We ran DFT (LDA) on a sheet of In4Se3S (remark: doubtful) and found that its E_vac − E_CBM is 4.79 eV.
We ran HISS on a (112̄0)-oriented surface of SrAuAs (P6₃/mmc) (11.1 Å thick) and found that its E_vac − E_CBM is 3.68 eV.
We ran r2SCAN+rVV10 on a (112̄0)-oriented surface of Y₂SSeH₂ (P3̄m1) (7.5 Å thick) and found that its E_vac − E_CBM is 3.01 eV.
When a (112̄0)-oriented surface of Sr₂CuO₂Br (R3̄m) (6.0 Å thick) is calculated with DFT-PBEsol, the E_vac − E_CBM is 1.77 eV.
We ran v2-sregTM on a (110)-oriented surface of Ca₄AuSnN₂ (Amm2) (5.7 Å thick) and found that its E_vac − E_CBM is 2.58 eV.
We ran DFT-HSE06 on a (110)-oriented surface of InTaO₃ (C2/m) (12.5 Å thick) and found that its E_vac − E_CBM is 3.52 eV.
We ran DFT-r2SCAN on a (001)-oriented surface of BaAsF (Cmcm) (6.5 Å thick) and found that its E_vac − E_CBM is 3.10 eV.
We ran DFT-HSE06 on a (010)-oriented surface of ordered Ga₀.₅Al₀.₅P₀.₅Sb₀.₅ (Cm) (8.2 Å thick) and found that its E_vac − E_CBM is 3.61 eV.
When a (100)-oriented surface of ordered Ga₀.₈Al₀.₂Sb (I4̄) (14.5 Å thick) is calculated with HISS, the E_vac − E_CBM is 4.03 eV.
When a 2D form of ordered MoSe₁.₅Te₀.₅ (Pm) (1-layer slab) is calculated with rMS-RPBEl (remark: doubtful), the E_vac − E_CBM is 4.98 eV.
When the (001) surface of GaS (Pnnm) (10.9 Å film) is calculated with DFT (LDA), the E_vac − E_CBM is 4.38 eV.
We ran HSE06+D3 on a 2D form of GaCl (gallium monochloride) (C2/m) (1-layer slab) and found that its E_vac − E_CBM is 3.57 eV.
We ran DFT-PBEsol on a (112̄0)-oriented surface of Li₂YO₆I (R3̄) (5.1 Å thick) and found that its E_vac − E_CBM is 5.07 eV.
We ran DFT-HSE06 on a (010)-oriented surface of TmSeO₃Cl (Pnma) (6.9 Å thick) and found that its E_vac − E_CBM is 3.68 eV.
We ran DFT-PBEsol on the (11-20) surface of K4HgP2 (R-3m) (11.2 Å film) and found that its E_vac − E_CBM is 2.07 eV.
We ran DFT-HSE06 on the (010) surface of OsBiSe (P21/c) (16.0 Å film) and found that its E_vac − E_CBM is 4.25 eV.
We ran DFT-r2SCAN on a (100)-oriented surface of Cs₂NiCl₅ (I4mm) (14.4 Å thick) and found that its E_vac − E_CBM is 5.86 eV.
When a sheet of NiO2 (R-3m) (2 layers) is calculated with HSE12, the E_vac − E_CBM is 6.74 eV.
We ran DFT-r2SCAN on a (001)-oriented surface of Pb₂SO₄F₂ (C2/c) (8.2 Å thick) and found that its E_vac − E_CBM is 1.80 eV.
We ran DFT-r2SCAN on a (110)-oriented surface of RuWO₅ (Amm2) (4.0 Å thick) (remark: doubtful: a missing or small moment may come from starting with too little spin, or none) and found that its E_vac − E_CBM is 6.98 eV.
When a (110)-oriented surface of cubic lithium sulfide (4.0 Å thick) is calculated with DFT-r2SCAN, the E_vac − E_CBM is 1.48 eV.
We ran PBEsol+D3(BJ) on a (112̄0)-oriented surface of LiBaP (P6₃/mmc) (11.2 Å thick) and found that its E_vac − E_CBM is 2.38 eV.
When a (110)-oriented surface of GdNbO₄ (gadolinium niobate) (C2/c) (14.4 Å thick) is calculated with DFT-PBEsol, the E_vac − E_CBM is 2.37 eV.
When a (001)-oriented surface of Ruddlesden-Popper strontium orthotitanate (18.8 Å thick) is calculated with DFT-PBEsol, the E_vac − E_CBM is 2.09 eV.